{"formula": "GeO24Pb7Zr8", "sg": "P1", "xc": "DFT (PBEsol)", "ΔHf [eV per atom]": -2.52}
{"formula": "Al2SrTe4", "sg": "P4/nbm", "xc": "r2SCAN+rVV10", "ΔHf [eV per atom]": -1.00}
{"formula": "Nb2PdSe6", "sg": "C2/m", "xc": "DFT (PBEsol)", "ΔHf [eV per atom]": -0.73}
{"formula": "Ba15KSn8Te24", "sg": "P1", "xc": "HSEsol", "ΔHf [eV per atom]": -1.35}
{"formula": "ThCr2Si2-type Co2NdP2", "xc": "DFT (r2SCAN)", "ΔHf [eV per atom]": -0.99}
{"formula": "D022 titanium trialuminide", "sg": "I4/mmm", "xc": "DFT (r2SCAN)", "ΔHf [eV per atom]": -0.43, "expt.": "formation enthalpy -34 kcal/mol"}
{"formula": "Sc5In2Bi2", "sg": "Cmce", "xc": "DFT (r2SCAN)", "ΔHf [eV per atom]": -0.67}
{"formula": "BiTaO4 (bismuth tantalate)", "sg": "Pbcn", "xc": "r2SCAN+rVV10", "ΔHf [eV per atom]": -2.44}
{"formula": "Co2Ga2Hf4In3", "sg": "P2/m", "xc": "DFT (r2SCAN)", "ΔHf [eV per atom]": -0.39}
{"formula": "BiCeKO6Sr", "sg": "P-1", "xc": "DFT (r2SCAN)", "ΔHf [eV per atom]": -2.40}
{"formula": "AgAl2CuSe4", "sg": "I-4", "xc": "DFT (r2SCAN)", "ΔHf [eV per atom]": -0.74}
{"formula": "K3Pt4Tl4", "sg": "I-43m", "xc": "r2SCAN+rVV10", "ΔHf [eV per atom]": -0.23}
{"formula": "MgBeSe2", "sg": "I-42d", "xc": "DFT (r2SCAN)", "ΔHf [eV per atom]": -1.16}
{"formula": "Rb2Te5", "sg": "C2/m", "xc": "HSE06+D3", "ΔHf [eV per atom]": -0.61}
{"formula": "HfN5Sc5", "sg": "Cm", "xc": "DFT (r2SCAN)", "ΔHf [eV per atom]": -1.99}
{"formula": "AlCdCuS3", "sg": "C222_1", "xc": "DFT (r2SCAN)", "ΔHf [eV per atom]": -0.90}